Compound & Space group & System & Functional & Remark & Result \\
\hline
trigonal Cs$_{4}$RhAgC$_{4}$ & P$\bar{3}$m1 & - & GGA-PBEsol & - & V/N 28.7 Å3/atom \\
Cu2InScO4 & P-3m1 & -0.75% biaxial strain in the (11-20) plane & GGA-PBE & - & CBM effective mass 0.49 m_e \\
monoclinic Mg$_{2}$CdZnS$_{4}$ & Cm & - & HSE06@PBE & - & calculated lowest direct band-gap energy E$_{dir}$ 3.226 eV \\
PtGe2Te3 & Immm & - & PET-OMat-S (machine-learned potential) & - & min. optical phonon freq. at Γ (imag. as negative) -52.23 cm⁻¹ \\
SnHgCu2O4 & I-42m, no. 121 & - & GGA-PBE & - & average DOS within approximately ±0.2 eV of the Fermi level 0.481 states/eV per atom; degree of spin polarisation around E$_{F}$ -39.57 %; max. atomic spin moment m$_{s}$ 0.104 Bohr magnetons \\
cubic NbP & Fm$\bar{3}$m & - & WC & - & formation energy from the elements -0.69 eV/atom \\
monoclinic Mn$_{2}$Ni$_{4}$ZnGe & C2/m & +2.4% uniaxial strain along [001] & WC & - & average DOS within approximately ±0.2 eV of the Fermi level 0.534 states/eV per atom; degree of spin polarisation around E$_{F}$ -7.25 %; max. atomic spin moment m$_{s}$ 3.162 Bohr magnetons \\
FeVO4 & Cmmm & - & GGA-PBEsol & - & net magnetic moment μ 0.25 μB/atom \\
orthorhombic HfZrNbN$_{3}$ & Imm2 & - & GGA-PBE & - & V/N 11.5 Å3/atom \\
rhombohedral Mn$_{2}$FeCuSb$_{2}$ & R3m & - & DFT-LDA & - & net magnetic moment μ 1.17 μB/atom \\
monoclinic CoAu$_{2}$Cu & C2/m & - & GGA-PBEsol & - & net magnetic moment μ 0.42 μB/atom \\
pyrite-type OsTe$_{2}$ & - & - & GGA-PBEsol & doubtful & average DOS within approximately ±0.4 eV of the Fermi level 0.102 states/eV per atom \\